## orthorhombic NaLiBa2P2 (Ibam, No. 72)
HSEsol results
calculated band gap Eg: 0.84 eV

## MnGe (P213)
r²SCAN results
calculated density: 7.40 g cm⁻³
cohesive energy Ec: 3.62 eV/atom
DOS at EF: 0.409 per eV per atom

## Ti3Pd3Si2P (P-62m)
r²SCAN results
calculated density: 6.92 g cm⁻³
cohesive energy Ec: 5.22 eV/atom
DOS at EF: 0.48 per eV per atom

## hexagonal MoReB4 (P-6m2, No. 187)
r²SCAN results
calculated density: 9.71 g cm⁻³
E_hull (compound itself excluded from the hull): 57 meV atom⁻¹
cohesive energy Ec: 6.72 eV/atom
DOS at EF: 0.28 per eV per atom

## LiCaTaS4 (I-4)
r²SCANh results
V/N: 23.6 Å^3/atom

## RbP3O8 (P1)
r²SCAN results
V/N: 18.1 Å^3/atom

## tetragonal NaLa2Ni2N3 (I4/mmm, No. 139)
GGA-PBE results
net magnetic moment μ: 0.00 Bohr magnetons per atom

## monoclinic CuCo4O5 (C2/m, No. 12)
r²SCAN linear response results
magnon bandwidth from linear-response theory: 298 meV